First-principles data

With revTPSS, we obtain for rhombohedral AuLa2Rh3 (space group R-3m) (using the La2Rh3Ni cell parameters) an electronic density of states near the Fermi level (within about 0.2 eV) of 0.613 states/eV per atom.
Calculations on AgSnGaF6 (space group P312) with r2SCAN yield a cell parameter a of 5.696 angstrom, a unit-cell parameter c of 4.836 angstrom, a mass per unit volume of 5.015 g/cm³, a ⟨d_NN⟩ of 2.019 angstrom, a shortest Sn–neighbor distance in the first coordination shell of 2.421 angstrom and a longest center-to-vertex distance in the Sn coordination polyhedron of 2.421 angstrom.
Calculations on Sn2PtSSe5 (space group P3m1) (at 2 GPa) with vdW-DF3-opt2 yield a cell volume per atom of 22.4 Å³/atom.
With LDA, we obtain for rhombohedral CaCuF6 (space group R-3) (remark: doubtful: the average over energy may be far from the value at the Fermi level itself, and can even change the other way) an electronic density of states near the Fermi level (within about 0.2 eV) of 0.653 states/eV per atom.